{"formula": "dried amorphous SiO2 substrate with exposed, strained silicon sites and 1.4 × 10¹⁴ free OH groups per cm²", "case": "C atom (in C8H24N4Ta; bonded to 3 H and N; one of 8 alike) of reacted Ta(NMe2)5 (split into C8H24N4Ta (on O) and C2H6N (on Si)), surface concentration Γ = 0.69 nm⁻²", "xc": "HSE06 ΔSCF on r2SCAN+rVV10 geometries", "remark": "not checked against measurements; one small patch, and a learned potential made the glass; the surface is metastable, as it has a lower form; other products may be lower", "core-level C 1s binding-energy shift (relative to C bonded to 3 H and N in gaseous Ta(NMe2)5) [eV]": 0.23}
{"formula": "SiClCH3 adsorbed on Si-terminated TaSi2(10-12)", "xc": "rev-vdW-DF2", "remark": "this method missed its lab check", "reaction energy of formation from gaseous CH4, SiH4, HCl and H2 [eV]": -1.22}